First-principles data

| Compound | Symmetry | System | Theory | Remark | Result |
|---|---|---|---|---|---|
| PtCuAl | - | (110)-oriented film, thickness ~8 Å, Ni replacing the outermost Cu atoms | HISS | doubtful | mean density of states in a window of roughly ±0.2 eV centred on EF 0.433 states/eV per atom |
| SrRh2O6 | P-31m | - | HSE06 | - | mean density of states in a window of roughly ±0.2 eV centred on EF 0.350 states/eV per atom; spin polarization near EF -100 %; maximum local spin moment 0.876 μB |
| FeAs4 | C2/m | - | PBEsol | - | mean density of states in a window of roughly ±0.4 eV centred on EF 0.235 states/eV per atom |
| Cu4Si2SeS5 | Cm | - | N12 | doubtful | me* 0.60 mₑ |
| BaAuNiSn2 | P4/nmm | (100) facet, 4.7 Å thick layer | PBEsol | - | E_vac − EF 2.94 eV |
| La4Ru4SnGeSi2 | I4mm | - | optB88-vdW | doubtful: it includes the strain energy of another functional's geometry | La2Ru2GeSi–La2Ru2SnSi mixing energy (P4mm endmembers as reference) 8.303 meV atom⁻¹ |
| L12-ordered Fe3Pt | - | tin-for-iron substitution, 1 out of 24 | HISS | doubtful: the cell isn't fully relaxed | mean density of states in a window of roughly ±0.4 eV centred on EF 0.307 states/eV per atom; spin polarization near EF -25.89 %; net spin magnetisation per cell 75.46 μB; maximum local spin moment 3.412 μB |
| 4H-SiC | P63mc | rhenium-for-silicon substitution (site 1 of 2), 1 out of 16 | r2SCAN | - | lattice parameter a 3.100 Å; unit cell dimension c 10.15 Å; average distance from the dopant site to its 4 nearest neighbors 1.996 Å; ΔV_atom/V_atom 2.194 % |
| SrCa2Al | P4mm | (110) facet, 10.9 Å thick layer | HSE06 | - | E_vac − EF 2.75 eV |
| Ba2ZnO2Cl2 | C2/m | cadmium-for-zinc substitution, 1 out of 6 | PBEsol | - | substitutional energy 0.74 eV |
| YAgS2 | C2/m | (110) surface, 11.5 Å film | HSE06 | - | theoretical VBM–CBM gap 3.25 eV |
| BaUSi2O8 | Cmcm | neutral H interstitial, 24-atom cell | PBEsol+U+D3(BJ)-ATM | - | net spin magnetisation per cell 1 μB |